a-Al₂O₃ with F coverage of 7.2 nm⁻², surface Al atom (bonded to F and 4 O, and to Cl of the adsorbate; 1.7 Å below the adsorbate-free surface's top heavy atom) beside intact adsorbed AlCl3, areal coverage of 0.90 per square nanometer; HSE06 ΔSCF on r²SCAN+rVV10 geometries (remark: its lab check passed, but had no case like this; one small patch, and a learned potential made the glass; the surface is metastable, as it has a lower form; a bond of the surface opens); aluminum 2p3/2 core-electron binding energy shift (ΔCEBE) from the same level in the substrate 0.61 eV
pristine AlN (10-10) facet, surface Al atom (bonded to 3 N, and to Br of the adsorbate; 0.1 Å above the adsorbate-free surface's top heavy atom) beside reacted HBr (split into Br (on Al) and H (on N)), areal coverage of 1.08 per square nanometer; PBEsol ΔSCF on r²SCAN+rVV10 geometries (remark: its lab check passed, but had no case like this; other products may be lower); aluminum 2p3/2 core-electron binding energy shift (ΔCEBE) from the same level in the substrate 0.73 eV